r²SCAN predicts that Sb4W5 (space group I4/m) has a ratio of bulk to shear moduli (K/G) of 1.85. r²SCAN predicts that In2N2NbTi3 (space group P3m1) (remark: metallic, and in good metals electrons carry most of the heat) has a ratio of bulk to shear moduli (K/G) of 1.64, a speed of longitudinal sound waves of 6.38 km/s, a transverse wave speed cT of 3.70 km/s, an average sound speed v_avg of 4.11 km/s, a Debye temperature TD of 501 K and a minimum lattice contribution to the thermal conductivity of 1.3 W/m-K. r²SCAN predicts that In4Pd3Rh (space group P4/mmm) has a ratio of bulk to shear moduli (K/G) of 4.17, a transverse wave speed cT of 1.78 km/s, an average sound speed v_avg of 2.02 km/s and a Debye temperature TD of 233 K. r²SCAN predicts that Al2Ca6FN (space group Fm-3m) has a ratio of bulk to shear moduli (K/G) of 1.92. r²SCAN predicts that Ca3Cu2Ga9 (space group Immm) has a ratio of bulk to shear moduli (K/G) of 1.35. r²SCAN predicts that AuCr4S8 (space group F-43m) has a ratio of bulk to shear moduli (K/G) of 3.85. r²SCAN gives Ga10La2Rh (space group I4/mmm) a ratio of bulk to shear moduli (K/G) of 2.93. r²SCAN gives In5S8 (space group F-43m) a ratio of bulk to shear moduli (K/G) of 3.98.